{"formula": "initially bare Si(100), with buckled dimers (p(2×2)), then modified (added Cl: 10.2 per nm²)", "case": "recoil ejection of Si from the surface, kick along the outward normal to the Si atom and not to its ligands, which has 1 Si-Si and 3 Si-Cl bonds to the surface or its ligands and lies 1.03 Å below the highest atom, 1.18 nm² cell at 0 K", "xc": "r²SCAN molecular dynamics", "remark": "not checked against measurements", "outward kinetic energy left to the SiCl3 once it has escaped (estimated after a recoil of 15.18 eV) [eV]": 2.18, "outward kinetic energy left to the Si once it has escaped (estimated after a recoil of 16.01 eV) [eV]": 0.88, "outward kinetic energy left to the Si once it has escaped (estimated after a recoil of 18.25 eV) [eV]": 3.29}